Computed values

r2SCAN+U run on Ni6FeO7 [R-3] finished: magnetization M = 0.0 μB per atom
r2SCAN+rVV10 run on Al2 F4 Se1 [#10] finished: magnetization M = 0.0 μB per atom
DFT (r2SCAN) run on Zn2MnVN4 [I-42m] (remark: the magnetic order is undecided) finished: magnetization M = 0.0 μB per atom
DFT (r2SCAN) run on Al3 Ge1 Mn1 [#25] finished: magnetization M = 0.0 μB per atom
DFT (r2SCAN) run on Y4CoSi2 [Pnma] finished: magnetization M = 0.0 μB per atom
DFT (r2SCAN) run on Mn6SiB [Pmc21] finished: magnetization M = 0.0 μB per atom
hybrid DFT (HSE06) run on Cu3 Fe1 Ga1 O9 Rh3 [#156] (remark: the magnetic order is undecided) finished: magnetization M = 0.0 μB per atom
DFT (r2SCAN) run on Nd2PdPb [P21/c] (remark: 4f moments left out) finished: magnetization M = 0.0 μB per atom